amorphous gallium-zinc oxide (1:1 Ga:Zn), Ga atom (bonded to 4 O; 3.31 Å from the defect) at an O vacancy (charge 0; the missing O was bonded to 2 Ga and 1 Zn; nearest metals Ga at 1.4 Å, Zn at 1.9 Å, Ga at 2.0 Å, Ga at 3.3 Å and Ga at 3.4 Å); LAK on r2SCAN geometries (remark: such values missed their lab check; a learned potential made the glass); quadrupole coupling C_Q of ⁷¹Ga: 19.1 MHz
amorphous gallium-zinc oxide (2:1 Ga:Zn), Ga atom (bonded to 4 O; 3.93 Å from the defect) at interstitial H (charge -1; as a hydroxyl; nearest metals Zn at 2.3 Å, Ga at 2.4 Å, Ga at 2.5 Å, Zn at 2.6 Å and Ga at 3.3 Å); LAK on r2SCAN geometries (remark: such values missed their lab check; a learned potential made the glass; it may ionize in a larger cell; metals trap two of the electrons); quadrupole coupling C_Q of ⁷¹Ga: -14.4 MHz
amorphous gallium-zinc oxide (5:1 Ga:Zn), Ga atom (bonded to 5 O at 1.83 to 2.03 Å), undefected host, quenched structure no. 5; HSE06 on r2SCAN geometries (remark: such values missed their lab check; a learned potential made the glass); quadrupole coupling C_Q of ⁷¹Ga: 18.5 MHz
non-crystalline Ga$_2$O$_3$, Ga atom (bonded to 4 O; 2.81 Å from the defect) at interstitial H (charge +1; as a hydroxyl; nearest metals Ga at 2.4 Å, Ga at 2.4 Å, Ga at 2.8 Å, Ga at 3.0 Å and Ga at 3.3 Å); LAK on r2SCAN geometries (remark: such values missed their lab check; a learned potential made the glass; the sign means little, as η is near 1); quadrupole coupling C_Q of ⁷¹Ga: -7.3 MHz